Task: estimate the vdW-DF result for a (101)-oriented tetragonal Ta4Ir5Zn surface in P4/mmm, No. 123 (11.4 Å thick) (remark: doubtful: it includes the strain energy of another functional's geometry).
Answer: γ_surf 2.71 J/m^2

Q: What does LDA give for a (11-20)-oriented hexagonal KScO2 surface in P6_3/mmc, No. 194 (6.4 Å thick) (remark: doubtful: it includes the strain energy of another functional's geometry)?
A: The γ_surf is 1.12 J/m^2.